Simulation summary

DFT-r2SCAN run on Bi2CoHf6 (space group P-62m), (21-30) surface plane, no spin finished: surface energy σ = 1.46 J/m2
DFT-r2SCAN run on Heusler Co2MnSb (space group Fm-3m) finished: minimum plasma frequency over polarization directions = 5.23 eV, intermediate principal plasma energy normalized to the largest = 1, solar absorptance of a flat surface = 49 %, visible light transmittance of a film 10 nm thick = 22 %, −ε1/ε2 at 633 nm = 0.00, optical reflectance for 633 nm light = 41 %
DFT-HSE06 run on Ag2SiO3 (space group P212121) finished: calculated direct gap Eg^dir = 2.03 eV
DFT-PBEsol run on TaGe (space group P2_13) finished: average volume per atom = 16.4 Å³ per atom